## single Ru atom adsorbed on the Rh(111) surface at a biaxial tensile strain of 1.5%
DFT (PBEsol) results
remark: functionals disagree on its spin
distance to the nearest Rh atom (at its lowest site): 2.33 Å
height above the clean surface's outermost atom (at its lowest site): 1.54 Å
Bader charge (at its lowest site): 0.17 e
magnitude of its Hirshfeld spin moment (at its lowest site): 0.00 μB
energy in the hcp hollow less that in the fcc hollow: -0.232 eV